The band of the symmetric C-H stretch of CH3 bonded to O (3 modes per cell) at the reacting site before the step O-Hf(OMe)3* → O-HfH(OMe)2* + H2C=O (earlier: Hf(OMe)4 monomer binds at O-H and loses OMe as MeOH) on low-cristobalite SiO2(101) (single-silanol coverage: 4.9 nm⁻²) (1.6 nm² supercell) was studied in r2SCAN+rVV10, where its mean length of the stretching bonds equals 1.095 Å and its Cartesian force constant between the bond's two atoms (along the bond) equals 29.1 eV/Å².